DFT results

When an ordered monolayer of the phosphonic acid C12H24F3O3P (R-PO(OH)2 → RPO3H* + ½ H2, R = 12,12,12-trifluorododecyl) on pristine (111) facet of Ir (3.14 molecules per square nanometre, with 1 in the computational cell) is calculated with rev-vdW-DF2 (remark: this kind of calculation missed its lab check; such tilts were far too large), the inclination of the molecular tails to the surface normal is 54 °.

When an ordered monolayer of the carboxylic acid C13H23F3O2 (R-COOH → RCOO* + ½ H2, R = 12,12,12-trifluorododecyl) on bare RuAl(110) (3.99 molecules per nm², 1 per cell) is calculated with rev-vdW-DF2 (remark: this kind of calculation missed its lab check; r2SCAN+rVV10's magnetism here may be an artefact; such tilts were far too large), the inclination of the molecular tails to the surface normal is 42 °.

When an ordered monolayer of the phosphonic acid C6H7O3P (R-PO(OH)2 → RPO3H* + ½ H2, R = phenyl) on pristine (110) facet of Cu (3.72 molecules per square nanometre, with 1 in the computational cell) is calculated with rev-vdW-DF2 (remark: this kind of calculation missed its lab check; such tilts were far too large), the inclination of the molecular tails to the surface normal is 38 °.

When an ordered monolayer of the carboxylic acid C13H10O2 (R-COOH → RCOO* + H*, R = biphenyl-4-yl, H* on a surface anion) on bare rutile TiO2(110) (2.61 molecules per square nanometre, with 1 in the computational cell) is calculated with rev-vdW-DF2 (remark: this kind of calculation missed its lab check; sensitive to the slab's thickness; such tilts were far too large), the inclination of the molecular tails to the surface normal is 55 °.

We ran rev-vdW-DF2 on an ordered monolayer of the carboxylic acid C7H5F9O2 (R-COOH → RCOO* + H*, R = 1H,1H,2H,2H-perfluorohexyl, H* on a surface anion) on pristine m-HfO2(001) (3.79 molecules per square nanometre, with 1 in the computational cell) (remark: this kind of calculation missed its lab check; such tilts were far too large; includes a rearrangement of the surface) and found that its inclination of the molecular tails to the surface normal is 24 °.

When an ordered monolayer of the phosphonic acid C12H27O3P (R-PO(OH)2 → RPO3H* + H*, R = dodecyl, H* on a surface anion) on clean (1-102) facet of α-phase Al2O3 (4.11 molecules per square nanometre, with 1 in the computational cell) is calculated with rev-vdW-DF2 (remark: this kind of calculation missed its lab check; such tilts were far too large), the inclination of the molecular tails to the surface normal is 45 °.

We ran rev-vdW-DF2 on an ordered monolayer of the carboxylic acid C12H24O2 (R-COOH → RCOO* + ½ H2, R = undecyl) on unmodified NiAl (110) surface (4.33 molecules per square nanometre, with 1 in the computational cell) (remark: this kind of calculation missed its lab check; such tilts were far too large) and found that its inclination of the molecular tails to the surface normal is 40 °.

We ran rev-vdW-DF2 on an ordered monolayer of the carboxylic acid C12H22O2 (R-COOH → RCOO* + ½ H2, R = undec-10-enyl) on bare Co(0001) (3.81 molecules per nm², 1 per cell) (remark: this kind of calculation missed its lab check; such tilts were far too large) and found that its inclination of the molecular tails to the surface normal is 47 °.